Computed values

| Crystal | System | Theory | Remark | Lower limit of log10 of the uptake rate on Cu(111) over that on bare Al2O3 (150 °C) | Lower limit of log10 of the uptake rate on Cu(111) over that on bare Al2O3 (250 °C) | Lower limit of log10 of the uptake rate on Cu(111) over that on bare Al2O3 (350 °C) | Upper limit of log10 of the uptake rate on Cu(111) over that on bare Al2O3 (150 °C) | Upper limit of log10 of the uptake rate on Cu(111) over that on bare Al2O3 (250 °C) | Upper limit of log10 of the uptake rate on Cu(111) over that on bare Al2O3 (350 °C) |
|---|---|---|---|---|---|---|---|---|---|
| bare Cu(111) versus bare amorphous Al2O3 | initial uptake of HfCl4 with no inhibitor, precursor at 10 Pa | transition-state theory on rev-vdW-DF2//r2SCAN+rVV10 (no better than guessing on published processes) | this method missed its lab check on sticking probabilities; first steps on ideal surfaces, not a film's selectivity; one patch of a glass that a learned potential made; the limits are for a further step that takes 1 s or no time; this approach missed its lab check on selectivity; uptake on bare Al2O3 may be too high | -8.8 | -10.2 | -11.1 | 0.0 | 0.0 | -0.1 |